First-principles data

Compound  System  Theory  Remark  Infrared intensity (per cell, field normal to the surface) [km/mol]
amorphous SiO2 with 4.1 OH per nm²  band of the Hf-Cl stretch of Cl bonded to Hf (one mode per cell) at the reacting site before the step O-H* + (O)2HfCl2* → (O)3HfCl* + HCl (earlier: HfCl4 binds at O-H and loses Cl as HCl, then the grafted group loses Cl as HCl to another O-H), 1.5 nm² cell  PBEsol  not checked against measurements; one small patch, and a learned potential made the glass; less sure, as it couples to atoms that were held  44
β-Si3N4(0001) (NH2: 6.0 nm⁻², NH: 6.0 nm⁻²)  band of the antisymmetric N-H stretch of weakly hydrogen-bonded NH2 bonded to Hf and Si (one mode per cell) at the reacting site after the step N-HfCl3* + NH3 → N-HfCl2(NH2)* + HCl (earlier: HfCl4 binds at N-H and loses Cl as HCl), in-plane cell area of 1.5 nm²  r²SCAN+rVV10  not checked against measurements; the product may have lower forms  6.9